Computed values

formula; symmetry; functional; wavenumber of the lowest-lying optical phonon at the Brillouin zone centre (negative if imaginary) [1/cm]
Be2AuGaSe4; I-42m; r²SCAN; 39.59